DFT results

ScMo5 (Cmmm) / WC / DOS within ~0.2 eV of EF: 0.586 states/eV per atom
CaHfNi2 (P4/mmm, #123) / AM05 / DOS within ~0.2 eV of EF: 0.631 states/eV per atom / ⟨vF⟩: 4.149 10⁵ m/s
YZrSnC (P-3m1) / WC / DOS within ~0.2 eV of EF: 0.398 states/eV per atom
PdSi2 (Fm-3m, #225) / HSE06 / DOS within ~0.2 eV of EF: 0.252 states/eV per atom / ⟨vF⟩: 8.957 10⁵ m/s
AuInGa2 (P4/mmm, #123), in the AuInSn2 lattice / vdW-DF2 / DOS within ~0.2 eV of EF: 0.608 states/eV per atom
Mg3Zn2Sn (P4/mmm) / vdW-DF-cx / DOS within ~0.2 eV of EF: 0.364 states/eV per atom
tetragonal molybdenum monoboride, strained +1.5% in shear between [110] and [001] / HSE06 / DOS within ~0.2 eV of EF: 0.260 states/eV per atom / strain-induced change in total energy: 1.709 meV per atom / stress in shear: 3.620 GPa
Sn3Pb3Si2 (P3m1), +0.5% biaxial strain in the (0001) plane / WC / DOS within ~0.2 eV of EF: 0.222 states/eV per atom
BaAgGaGe2 (I-4m2, #119) / r²SCAN / DOS within ~0.2 eV of EF: 0.264 states/eV per atom / unscreened plasma energy averaged over polarisation directions: 3.087 eV / Drude plasma frequency for light polarized in the basal plane: 3.153 eV / ħω_p,c: 2.953 eV / orientation-averaged ρλ product: 35.87 10⁻¹⁶ Ω m² / (ρλ)_ab: 34.90 10⁻¹⁶ Ω m²
A15 Mo3Ir, under 7.5 GPa / r²SCAN / DOS within ~0.2 eV of EF: 1.006 states/eV per atom
HfRhPtAl (I-4m2, #119) / optB86b-vdW / DOS within ~0.2 eV of EF: 0.220 states/eV per atom / ⟨vF⟩: 3.712 10⁵ m/s
Ba2Al (I4/mmm, #139) / WC / DOS within ~0.2 eV of EF: 0.753 states/eV per atom / ⟨vF⟩: 4.538 10⁵ m/s
Pd2PtSn (P4/mmm), -1.5% biaxial strain in the (001) plane / LAK (remark: doubtful: the average over energy may be far from the value at the Fermi level itself, and can even change the other way) / DOS within ~0.2 eV of EF: 0.315 states/eV per atom
VZn3Ga3 (R-3m, #166) / WC / DOS within ~0.2 eV of EF: 0.269 states/eV per atom
La2Ag2SbP (P-6m2, #187) / TM / DOS within ~0.2 eV of EF: 0.873 states/eV per atom
TaAu5 (P4/mmm) / rMS-RPBEl / DOS within ~0.2 eV of EF: 0.441 states/eV per atom
Cs2SrPbBi2 (P-4m2, #115) / r²SCAN / DOS within ~0.2 eV of EF: 0.232 states/eV per atom
Nb2B (R-3m, #166) / HSE12s / DOS within ~0.2 eV of EF: 0.829 states/eV per atom
hexagonal close-packed ruthenium, -3% [11-20] uniaxial strain / PBEsol / DOS within ~0.2 eV of EF: 0.777 states/eV per atom / ⟨vF⟩: 6.719 10⁵ m/s / axial stress under uniaxial loading (tensile positive): -19.02 GPa
RuGe2 (C2/m), +0.5% uniaxial strain along [100] / r²SCAN / DOS within ~0.2 eV of EF: 0.173 states/eV per atom / strain-induced change in total energy: 0.305 meV per atom / axial stress under uniaxial loading (tensile positive): 1.445 GPa
Ba6PtAg (Amm2) / HSE06 / DOS within ~0.2 eV of EF: 0.861 states/eV per atom
SrRuIrAs2 (I-4m2) / rev-vdW-DF2 / DOS within ~0.2 eV of EF: 0.389 states/eV per atom
TiW2CN2 (P3m1, #156) / optB86b-vdW / DOS within ~0.2 eV of EF: 0.382 states/eV per atom
HfZrTiTe6 (P312, #149) / HSE06+D3(BJ) / DOS within ~0.2 eV of EF: 0.245 states/eV per atom / Voigt–Reuss–Hill shear modulus: 30.84 GPa / isotropic Young's modulus in the Voigt–Reuss–Hill (VRH) scheme: 72.79 GPa / C11: 87.19 GPa / C12: 14.77 GPa / C13: 16.96 GPa